MS1 predicts that SnPb₂STe₂ (11-20) in P3m1 (8.8 Å thin film) has an ionization potential of 4.62 eV.
DFT-PBEsol gives the (100) surface of HfWS4 in P21 (11.3 Å film) an ionization potential of 4.92 eV.